[r²SCAN] wurtzite MgTe (P63mc), neutral Mg vacancy, 36-atom cell, Te-rich: formation energy E_f = 2.35 eV